Calculated properties

| compound | space group | system | theory | min. optical phonon freq. at Γ (imag. as negative) [cm-1] |
|---|---|---|---|---|
| SnGeSeTe | R3m | uniaxially strained by +2% along [0001] | MACE-MPA-0 (machine-learned potential) | 55.67 |
| YSc2BN4 | I-4m2 | - | PET-OMAD-S (machine-learned potential) | -547.9 |